DFT results

We ran PET-OMat-S (machine-learned potential) on Co2Ge3O8 in C2/m and found that its Hill-averaged shear modulus GH is 51.09 GPa, its modulus of elasticity (Hill average) is 137.1 GPa, its Voigt-Reuss-Hill Poisson ratio ν_VRH is 0.342, its polycrystalline longitudinal sound velocity is 6.246 km/s, its shear sound speed (polycrystalline) is 3.060 km/s and its ΘD (elastic) is 462.1 K.

We ran r²SCAN on WCaRa2O6 in Fm-3m and found that its computed smallest direct gap is 3.263 eV.

When the neutral N_i defect in Hf3SrN4 in P63/mmc (48-atom cell, from the pure elements) is calculated with r²SCAN, the formation energy E_f is 2.1 eV.

When the Bi_S defect in ordered Mg0.25Zn0.75S in P-43m (1 in 16) is calculated with HSE06 (remark: doubtful: it includes the strain energy of another functional's geometry), the substitution energy E_sub is 4.0 eV.

We ran BEEF-vdW on CdRu2La2 in Immm and found that its density of states N(E) averaged over approximately EF ± 0.4 eV is 0.881 states/eV per atom.

When the neutral Cu_i defect in CuAuK4As2 in C2/m (32-atom cell) is calculated with r²SCAN, the max. displacement of host atoms is 0.380 Å.

We ran PBEsol on Sc3YC2S2 in P3m1 and found that its C33 is 268.3 GPa, its C44 is 91.87 GPa and its Voigt-Reuss-Hill Poisson ratio ν_VRH is 0.216.

When Mo5Nb (010) in C2/m (6.7 Å film) is calculated with r²SCAN, the surface energy is 3.0 J/m2.

When ZnPrSbO (101) in P4/nmm (3.7 Å film) is calculated with PET-OMat-S (machine-learned potential), the surface energy is 0.5 J/m2.

We ran r²SCAN on ordered Ba0.5Sr0.5Co2P4 in P4/mmm and found that its volume per atom is 17 Å3/atom.

We ran SevenNet-l3i5 (machine-learned potential) on the (001) surface of YTaN2O in Pnma (11.0 Å film) and found that its surface energy is 1.4 J/m2.

We ran HSE06 on ordered Sr2SnSb1.5P0.5 in Cm and found that its volume per atom is 33 Å3/atom.

We ran HSE06 on Ni8B3C in P422 (remark: doubtful: the cell and its end members may not have kept one structure) and found that its energy of mixing ΔE_mix (reference states: Ni2B and Ni2C, both in space group I4/mcm) is 9.308 meV per atom.

We ran PBEsol on the (11-20) face of SrTiF6 (strontium hexafluorotitanate) in R-3m (10.7 Å film) and found that its IP is 9.3 eV.

When GaCuPdCa (11-20) in R3m (17.1 Å film) is calculated with r2SCAN+SOC, the vacuum work function is 3.9 eV.

We ran HSE12s on MnBaP2Se8 (10-10) in P-3 (10.5 Å film) and found that its net magnetization is 0.2 μ_B/atom.